Simulation summary

Ga at the bcc Mo Σ13 (510)[001] symmetric tilt boundary, substituting on the most open Mo site, one solute atom per 0.76 nm² by r²SCAN (remark: this method missed its lab check) -> energy change on moving the solute from a substitutional site in bulk Mo to the segregation site -0.18 eV